First-principles data

Within DFT-r2SCAN, vanadium tin antimonide (V6SnSb) (Pm-3) (remark: doubtful: the cells may be in different spin or electronic states, so their differences needn't come from the stated change) is found to have a density of states within about 0.2 eV of the Fermi energy of 0.983 states/eV per atom, a Voigt–Reuss–Hill shear modulus of 62.43 GPa, an E_Hill of 168.0 GPa, a C11 of 326.2 GPa, a C12 of 108.7 GPa and a C44 of 42.30 GPa.